Calculated properties

antiperovskite Co4N by mBEEF -> net spin moment 1.3 Bohr magnetons per atom
cubic CrFe4Pt in F-43m, #216 by DFT (PBEsol) (remark: doubtful) -> net spin moment 1.0 Bohr magnetons per atom
Ba2LaRuO6 in P-1, +1% biaxial strain in the (100) plane by r2SCAN+rVV10 (remark: not the ground state) -> net spin moment 0.3 Bohr magnetons per atom
Ru2Co2Ni in P2/m by DFT (PBEsol) -> net spin moment 0.7 Bohr magnetons per atom
NiCN2 in R-3m, -1.5% biaxial strain in the (0001) plane by GAM -> net spin moment 0.0 Bohr magnetons per atom
tetragonal MnZn3Te4 in P-42m, #111, +1.6% biaxial strain in (110), no Poisson relaxation by HSE06 hybrid DFT -> net spin moment 0.0 Bohr magnetons per atom
VZnGa2 in P4/mmm by r2SCAN+SOC -> net spin moment 0.3 Bohr magnetons per atom
monoclinic Cd2VO4 in C2/m, #12 by r2SCAN meta-GGA -> net spin moment 0.1 Bohr magnetons per atom